Simulation summary

Calculations on Ge3SeTe2 (P3m1) with r²SCAN yield a lowest optical phonon at the zone centre (negative if imaginary) of 47.42 cm⁻¹.

With SOGGA11, we obtain for TiCu2Al (F-43m, cubic) a density of states within about 0.2 eV of the Fermi level of 0.608 states/eV per atom and a mean Fermi velocity of 3.192 10⁵ m/s.